First-principles data

We ran rev-vdW-DF2 on ZrWMo$_2$Se$_2$Te$_6$ (Pm) (pressurized to 4 GPa) and found that its near-Fermi-level density of states (DOS, window half-width ≈ 0.4 eV) is 0.435 states/eV per atom. We ran DFT (r2SCAN) on HfVO$_4$ (Pmc2$_1$) and found that its near-Fermi-level density of states (DOS, window half-width ≈ 0.4 eV) is 0.125 states/eV per atom, its spin polarization near the Fermi level is 99.18 % and its largest on-site spin moment is 0.783 μ_B. When Ca$_3$Zn$_4$Sb$_4$ (Immm) is calculated with DFT-PBEsol, the near-Fermi-level density of states (DOS, window half-width ≈ 0.4 eV) is 0.277 states/eV per atom. When MnFe3Ge8 (C222) is calculated with DFT-PBEsol, the near-Fermi-level density of states (DOS, window half-width ≈ 0.4 eV) is 0.537 states/eV per atom, the spin polarization near the Fermi level is -21.95 % and the largest on-site spin moment is 1.237 μ_B. When Au$_2$Ag$_7$Sn$_3$ (Amm2) (sheared by +2.4% between the [010] and [100] axes) is calculated with DFT-PBEsol (remark: doubtful), the near-Fermi-level density of states (DOS, window half-width ≈ 0.4 eV) is 0.283 states/eV per atom. We ran DFT-PBE on Zr4Nb2CN5 (Pm) (+2% biaxial strain in the (100) plane) and found that its near-Fermi-level density of states (DOS, window half-width ≈ 0.4 eV) is 0.353 states/eV per atom. We ran WC on Nb$_3$CN$_2$ (Pmmn) (biaxially strained by -3% in the (001) plane) and found that its near-Fermi-level density of states (DOS, window half-width ≈ 0.4 eV) is 0.443 states/eV per atom. We ran DFT-PBE on PtNi7Si8 (Cm) (at 7.5 GPa) and found that its near-Fermi-level density of states (DOS, window half-width ≈ 0.4 eV) is 0.282 states/eV per atom. When VTa$_2$NbS$_8$ (Pmmm) is calculated with DFT (LDA), the near-Fermi-level density of states (DOS, window half-width ≈ 0.4 eV) is 0.586 states/eV per atom, the spin polarization near the Fermi level is 7.30 % and the largest on-site spin moment is 0.411 μ_B. We ran DFT (r2SCAN) on Ti$_4$PtNi$_3$Si$_4$ (Pm) (biaxially strained by +1.2% in the (001) plane) (remark: doubtful: the average over energy may be far from the value at the Fermi level itself, and can even change the other way) and found that its near-Fermi-level density of states (DOS, window half-width ≈ 0.4 eV) is 0.473 states/eV per atom. We ran GFN1-xTB (tight binding) on ScB$_3$P$_4$ (Amm2) and found that its near-Fermi-level density of states (DOS, window half-width ≈ 0.4 eV) is 0.921 states/eV per atom. When Hf$_5$N$_5$O$_2$ (C2/m) is calculated with WC, the near-Fermi-level density of states (DOS, window half-width ≈ 0.4 eV) is 0.111 states/eV per atom.